Computed values

According to HSE06 ΔSCF on r2SCAN geometries, an In atom (neighbours O at 2.04, 2.07, 2.12, 2.20 and 2.33 Å; nearest metal Zn at 3.24 Å) in amorphous InGaZnO$_{4}$ (a-InGaZnO$_{4}$) (quenched sample no. 6, free of defects) (remark: not checked against measurements; a learned potential made the glass) has an E$_{B}$(In 3d) − ⟨E$_{B}$(In 3d, defect-free film)⟩ of -0.31 eV.
According to HSE06 ΔSCF on r2SCAN geometries, interstitial O neighboring interstitial O ($\mathrm{O_{i}}$–$\mathrm{O_{i}}$) in bixbyite In$_{2}$O$_{3}$ [Ia$\bar{3}$, No. 206] (charge 0, atom: In with 7 O at 2.16 to 2.22 Å, 2.2 Å from the defect) (remark: such values missed their lab check, which had only other elements) has an In 3d BE shift referenced to the same crystallographic site in the pristine host of -0.04 eV and an In 3d XPS chemical shift vs. the mean of all indium sites in the defect-free crystal of -0.02 eV.